DFT results

At the rev-vdW-DF2 level, N/RuO2(110) (single adatom, bare surface) shows a distance to the nearest O atom (at the easiest hop's saddle) of 1.65 Å, a height above the clean surface's outermost atom (at the easiest hop's saddle) of 0.48 Å, a Bader charge (at the easiest hop's saddle) of -0.25 e and a magnitude of its Hirshfeld spin moment (at the easiest hop's saddle) of 0.01 μB.